Task: estimate the HSE06 + spin-orbit coupling result for a Ge/SiGe (Ge fraction 0.75) heterostructure, pseudomorphic on Ge$_{0.875}$Sn$_{0.125}$(001).
Answer: CBO (Si$_{0.25}$Ge$_{0.75}$ − Ge) -0.0536 eV, VBO (Ge − Si$_{0.25}$Ge$_{0.75}$) 0.119 eV, calculated band gap E$_g$ of Ge 0.401 eV and calculated band gap E$_g$ of Si$_{0.25}$Ge$_{0.75}$ 0.467 eV

Task: estimate the HSE06 + spin-orbit coupling result for Si0.625Ge0.375/Si0.5Ge0.5 on Si(001).
Answer: CBO (Si$_{0.5}$Ge$_{0.5}$ − Si$_{0.625}$Ge$_{0.375}$) 0.0540 eV, VBO (Si$_{0.625}$Ge$_{0.375}$ − Si$_{0.5}$Ge$_{0.5}$) -0.129 eV, calculated band gap E$_g$ of Si$_{0.625}$Ge$_{0.375}$ 0.856 eV and calculated band gap E$_g$ of Si$_{0.5}$Ge$_{0.5}$ 0.781 eV

Task: estimate the HSE06 + spin-orbit coupling result for a GaSb/GaAsSb (Sb fraction 0.3125) heterostructure, pseudomorphic on GaAs$_{0.375}$Sb$_{0.625}$(001).
Answer: CBO (GaAs$_{0.6875}$Sb$_{0.3125}$ − GaSb) -0.592 eV, VBO (GaSb − GaAs$_{0.6875}$Sb$_{0.3125}$) 0.400 eV, calculated band gap E$_g$ of GaSb 0.696 eV and calculated band gap E$_g$ of GaAs$_{0.6875}$Sb$_{0.3125}$ 0.504 eV

Q: What does HSE06 + spin-orbit coupling give for a SiGe (Ge fraction 0.84375)/GeSn (Sn fraction 0.0625) heterostructure, pseudomorphic on Ge(001)?
A: The CBO (Ge$_{0.9375}$Sn$_{0.0625}$ − Si$_{0.15625}$Ge$_{0.84375}$) is -0.0708 eV, the VBO (Si$_{0.15625}$Ge$_{0.84375}$ − Ge$_{0.9375}$Sn$_{0.0625}$) is -0.227 eV, the calculated band gap E$_g$ of Si$_{0.15625}$Ge$_{0.84375}$ is 0.844 eV and the calculated band gap E$_g$ of Ge$_{0.9375}$Sn$_{0.0625}$ is 0.546 eV.

Task: estimate the HSE06 + spin-orbit coupling result for In0.1875Al0.75Ga0.0625As0.1875P0.8125/GaAs0.8125P0.1875 on GaAs(001).
Answer: CBO (GaAs$_{0.8125}$P$_{0.1875}$ − In$_{0.1875}$Al$_{0.75}$Ga$_{0.0625}$As$_{0.1875}$P$_{0.8125}$) 0.152 eV, VBO (In$_{0.1875}$Al$_{0.75}$Ga$_{0.0625}$As$_{0.1875}$P$_{0.8125}$ − GaAs$_{0.8125}$P$_{0.1875}$) -0.705 eV, calculated band gap E$_g$ of In$_{0.1875}$Al$_{0.75}$Ga$_{0.0625}$As$_{0.1875}$P$_{0.8125}$ 2.01 eV and calculated band gap E$_g$ of GaAs$_{0.8125}$P$_{0.1875}$ 1.46 eV

Q: What does HSE06 + spin-orbit coupling give for an InAlAs (In fraction 0.5)/InAsP (P fraction 0.375) heterostructure, pseudomorphic on InP(001)?
A: The CBO (InAs$_{0.625}$P$_{0.375}$ − In$_{0.5}$Al$_{0.5}$As) is -0.519 eV, the VBO (In$_{0.5}$Al$_{0.5}$As − InAs$_{0.625}$P$_{0.375}$) is -0.214 eV, the calculated band gap E$_g$ of In$_{0.5}$Al$_{0.5}$As is 1.43 eV and the calculated band gap E$_g$ of InAs$_{0.625}$P$_{0.375}$ is 0.697 eV.

Q: What does HSE06 + spin-orbit coupling give for an InAsP (P fraction 0.6875)/InAlAs (In fraction 0.6875) heterostructure, pseudomorphic on GaSb(110)?
A: The CBO (In$_{0.6875}$Al$_{0.3125}$As − InAs$_{0.3125}$P$_{0.6875}$) is 0.0970 eV, the VBO (InAs$_{0.3125}$P$_{0.6875}$ − In$_{0.6875}$Al$_{0.3125}$As) is -0.124 eV, the calculated band gap E$_g$ of InAs$_{0.3125}$P$_{0.6875}$ is 0.606 eV and the calculated band gap E$_g$ of In$_{0.6875}$Al$_{0.3125}$As is 0.580 eV.

Q: What does HSE06 + spin-orbit coupling give for an InGaSb (In fraction 0.1875)/InAlSb (In fraction 0.125) heterostructure, pseudomorphic on InAs(001)?
A: The CBO (In$_{0.125}$Al$_{0.875}$Sb − In$_{0.1875}$Ga$_{0.8125}$Sb) is 0.478 eV, the VBO (In$_{0.1875}$Ga$_{0.8125}$Sb − In$_{0.125}$Al$_{0.875}$Sb) is 0.399 eV, the calculated band gap E$_g$ of In$_{0.1875}$Ga$_{0.8125}$Sb is 0.439 eV and the calculated band gap E$_g$ of In$_{0.125}$Al$_{0.875}$Sb is 1.32 eV.

Q: What does HSE06 + spin-orbit coupling give for an InGaAs (In fraction 0.5)/InAlAs (In fraction 0.5) heterostructure, pseudomorphic on In$_{0.5}$Ga$_{0.5}$As(110)?
A: The CBO (In$_{0.5}$Al$_{0.5}$As − In$_{0.5}$Ga$_{0.5}$As) is 0.502 eV, the VBO (In$_{0.5}$Ga$_{0.5}$As − In$_{0.5}$Al$_{0.5}$As) is 0.264 eV, the calculated band gap E$_g$ of In$_{0.5}$Ga$_{0.5}$As is 0.680 eV and the calculated band gap E$_g$ of In$_{0.5}$Al$_{0.5}$As is 1.45 eV.

Task: estimate the HSE06 + spin-orbit coupling result for AlP/GaP on AlAs0.36P0.64(001).
Answer: CBO (GaP − AlP) 0.454 eV, VBO (AlP − GaP) -0.634 eV, calculated band gap E$_g$ of AlP 2.11 eV and calculated band gap E$_g$ of GaP 1.93 eV
In experiments on the interface of AlP with GaP (zincblende), the valence band offset is 0.55 eV (GaP's edge is the higher).

Task: estimate the HSE06 + spin-orbit coupling result for a ZnS$_{0.25}$Se$_{0.625}$Te$_{0.125}$/ZnSSe (Se fraction 0.625) heterostructure, pseudomorphic on ZnS$_{0.1875}$Se$_{0.8125}$(001).
Answer: CBO (ZnS$_{0.375}$Se$_{0.625}$ − ZnS$_{0.25}$Se$_{0.625}$Te$_{0.125}$) 0.0426 eV, VBO (ZnS$_{0.25}$Se$_{0.625}$Te$_{0.125}$ − ZnS$_{0.375}$Se$_{0.625}$) 0.352 eV, calculated band gap E$_g$ of ZnS$_{0.25}$Se$_{0.625}$Te$_{0.125}$ 2.18 eV and calculated band gap E$_g$ of ZnS$_{0.375}$Se$_{0.625}$ 2.57 eV

Q: What does HSE06 + spin-orbit coupling give for GaAs/AlAs on GaAs0.5P0.5(110)?
A: The CBO (AlAs − GaAs) is -0.319 eV, the VBO (GaAs − AlAs) is 0.581 eV, the calculated band gap E$_g$ of GaAs is 1.43 eV and the calculated band gap E$_g$ of AlAs is 1.70 eV.
In the lab, the interface of AlAs with GaAs shows a valence band offset of 0.4 eV (GaAs's edge is the higher, XPS). In the lab, the interface of GaAs with AlAs shows a conduction band offset of 0.29 eV (AlAs's edge is the higher, 300 K).

Task: estimate the HSE06 + spin-orbit coupling result for a ZnSe/ZnS$_{0.5625}$Se$_{0.1875}$Te$_{0.25}$ heterostructure, pseudomorphic on GaAs(110).
Answer: CBO (ZnS$_{0.5625}$Se$_{0.1875}$Te$_{0.25}$ − ZnSe) 0.0505 eV, VBO (ZnSe − ZnS$_{0.5625}$Se$_{0.1875}$Te$_{0.25}$) -0.236 eV, calculated band gap E$_g$ of ZnSe 2.32 eV and calculated band gap E$_g$ of ZnS$_{0.5625}$Se$_{0.1875}$Te$_{0.25}$ 2.13 eV

Task: estimate the HSE06 + spin-orbit coupling result for an InSb/InAlSb (In fraction 0.8125) heterostructure, pseudomorphic on InSb(110).
Answer: CBO (In$_{0.8125}$Al$_{0.1875}$Sb − InSb) 0.144 eV, VBO (InSb − In$_{0.8125}$Al$_{0.1875}$Sb) 0.0542 eV, calculated band gap E$_g$ of InSb 0.0771 eV and calculated band gap E$_g$ of In$_{0.8125}$Al$_{0.1875}$Sb 0.275 eV

Q: What does HSE06 + spin-orbit coupling give for an In$_{0.125}$Ga$_{0.875}$P$_{0.75}$Sb$_{0.25}$/AlAs heterostructure, pseudomorphic on AlAs(001)?
A: The CBO (AlAs − In$_{0.125}$Ga$_{0.875}$P$_{0.75}$Sb$_{0.25}$) is -0.191 eV, the VBO (In$_{0.125}$Ga$_{0.875}$P$_{0.75}$Sb$_{0.25}$ − AlAs) is 0.703 eV, the calculated band gap E$_g$ of In$_{0.125}$Ga$_{0.875}$P$_{0.75}$Sb$_{0.25}$ is 1.48 eV and the calculated band gap E$_g$ of AlAs is 1.99 eV.

Task: estimate the HSE06 + spin-orbit coupling result for Si0.75Ge0.25/Si0.875Ge0.09375Sn0.03125 on Si0.34375Ge0.65625(001).
Answer: CBO (Si$_{0.875}$Ge$_{0.09375}$Sn$_{0.03125}$ − Si$_{0.75}$Ge$_{0.25}$) -0.0443 eV, VBO (Si$_{0.75}$Ge$_{0.25}$ − Si$_{0.875}$Ge$_{0.09375}$Sn$_{0.03125}$) 0.0425 eV, calculated band gap E$_g$ of Si$_{0.75}$Ge$_{0.25}$ 0.768 eV and calculated band gap E$_g$ of Si$_{0.875}$Ge$_{0.09375}$Sn$_{0.03125}$ 0.766 eV